Computed values

compound, symmetry, case, functional, remark, isotropic ¹⁹³Ir hyperfine coupling a [MHz]
bixbyite In2O3, Ia-3, "iridium atom occupying an indium lattice site (Ir_{In}), charge +1, spin 1/2, on the In site with 6 O at a mean 2.18 Å, about Ci symmetry, nucleus: Ir with 6 O at 2.00 to 2.06 Å, part of the defect and with the most spin", PBEsol on HSE06 geometries, "transition-metal guests' couplings missed their lab check; much of the isotropic part may be the PAW potential's error; the PAW potential made test molecules' isotropic parts too large; the orbital term is left out, and may be large; the isotropic part lacks core polarization", -41.8